First-principles data

Within r²SCAN+rVV10 with HSE06 band edges, CdCl2 on WSTe is found to have an electron barrier from the bottom layer into the top layer of -0.594 eV.
PtS₂/HgI₂ bilayer was studied in r²SCAN+rVV10 with HSE06 band edges, where its electron barrier from the bottom layer into the top layer equals -0.364 eV.
GeI₂/Bi₂Te₃ bilayer was studied in r²SCAN+rVV10 with HSE06 band edges, where its electron barrier from the bottom layer into the top layer equals 1.40 eV.
WSeS on MoS2 was studied in r²SCAN+rVV10 with HSE06 band edges, where its electron barrier from the bottom layer into the top layer equals 0.158 eV.
PbO on PtTe2 was studied in r²SCAN+rVV10 with HSE06 band edges, where its electron barrier from the bottom layer into the top layer equals 1.84 eV.
HgI2 on PdSe2 was studied in r²SCAN+rVV10 with HSE06 band edges, where its electron barrier from the bottom layer into the top layer equals -0.191 eV.
HfS₂/ZrS₂ bilayer was studied in r²SCAN+rVV10 with HSE06 band edges, where its electron barrier from the bottom layer into the top layer equals 0.135 eV.
MoSeS/Mo₀.₅W₀.₅Se₂ bilayer was studied in r²SCAN+rVV10 with HSE06 band edges, where its electron barrier from the bottom layer into the top layer equals -0.652 eV.
Within r²SCAN+rVV10 with HSE06 band edges, PtS₂/PtSe₂ bilayer is found to have an electron barrier from the bottom layer into the top layer of -0.110 eV.
MoSTe on InSe was studied in r²SCAN+rVV10 with HSE06 band edges, where its electron barrier from the bottom layer into the top layer equals 0.756 eV.
CdCl₂/Cu₂WS₄ bilayer was studied in r²SCAN+rVV10 with HSE06 band edges, where its electron barrier from the bottom layer into the top layer equals 0.343 eV.
PdSe2 on InSe was studied in r²SCAN+rVV10 with HSE06 band edges, where its electron barrier from the bottom layer into the top layer equals 0.385 eV.